First-principles data

tetragonal AgRa2ReS4O2 (No. 139) by r2SCAN meta-GGA (remark: doubtful: the cell and its end members may not have kept one structure) -> energy of mixing from AgRa2ReO6 and AgRa2ReS6 in the Fm-3m structure -16.69 meV/atom